{"formula": "a-Al2O3 on a-InGaZn4O7", "case": "Al atom (bonded to 5 O at 1.80 to 2.10 Å; 4.1 Å from the defect's centre; 3.1 Å into the amorphous Al2O3 from the interface) at an O vacancy with added 2 H (charge +4; 0.3 Å into the amorphous InGaZn4O7 from the interface) in a stack", "xc": "r2SCAN ΔSCF on HSE06 geometries", "remark": "atoms' shifts narrowly missed their lab check; one small model of the interface; includes a wider rearrangement of the stack; atoms move off their sites; the passivant doesn't stay bonded at the defect; the frozen core made Al's shifts 12% off in test molecules", "Al 2p core-level shift (CLS) referenced to the same atom in the defect-free cell [eV]": 1.81}
{"formula": "Langmuir–Hinshelwood step Al(CH3CH(CH2)CH3)3* + Ta(CH3)3Cl2* → Al(CH3CH(CH2)CH3)3Cl* + Ta(CH3)3Cl* on the Al-terminated Al3Ta(110) slab", "xc": "harmonic transition-state theory on optB88-vdW//rev-vdW-DF2", "remark": "the same calculation in rev-vdW-DF2 missed its lab check on barriers", "base-10 logarithm of the per-site reverse rate constant in s⁻¹ at 300 °C and unit coverages": -1.5}
{"formula": "Rh(111) under 3% of biaxial compression", "xc": "r2SCAN+rVV10", "remark": "the slab's magnetism may be an artefact", "electron work function [eV]": 5.3}
{"formula": "gaseous OsF⁺", "case": "quintet, cation of: osmium monofluoride", "xc": "ωB97X-D3(BJ)", "Hirshfeld charge of the osmium atom [e]": 1.07, "Hirshfeld charge of the fluorine atom [e]": -0.07, "integrated spin density on the Os atom (Hirshfeld partitioning)": 3.73, "integrated spin density on the F atom (Hirshfeld partitioning)": 0.27}